formula & case & theory & remark & NQCC C_Q for ¹⁷O [MHz] \\
\hline
amorphous InGaZnO4 of low density (4.75 g/cm³) & O atom (bonded to 2 In, 1 Ga and 1 Zn; 2.49 Å from the defect) at an O vacancy holding two H (charge +2; as one H on metal and a hydroxyl; the missing O was bonded to 2 In and 1 Ga; nearest metals Ga at 1.7 Å, In at 2.0 Å, In at 2.4 Å, Ga at 3.3 Å and Zn at 3.8 Å) & HSE06 on r²SCAN geometries & such values missed their lab check; a learned potential made the glass & 3.52 \\